First-principles data

Within r2SCAN+rVV10, an orthorhombic (Pca2_1) HfO2(001) ferroelectric capacitor with N-terminated HfN(111) electrodes at zero bias (8 cation planes across the film, misfit taken up by straining the rock-salt HfN, abrupt single-domain approximation, P measured from cubic fluorite, planes indexed from the interface at the tail of P) (remark: not checked against measurements; the electrode is strained by up to 5.8%; an electrode reconstructed) is found to have an average Bader charge of the cations in cation plane 1 of 2.59 e, an average Bader charge of the cations in cation plane 2 of 2.65 e, an average Bader charge of the cations in cation plane 3 of 2.65 e, an average Bader charge of the cations in cation plane 4 of 2.66 e, an average Bader charge of the cations in cation plane 5 of 2.66 e and an average Bader charge of the cations in cation plane 6 of 2.66 e.